1. TaHg3 [P-6m2]: PET-OMat-S (machine-learned potential) volume 21 Å3/atom
2. Co5 In2 Ni1 [R3m], -1% biaxial strain in the (10-10) plane: r²SCAN volume 14 Å3/atom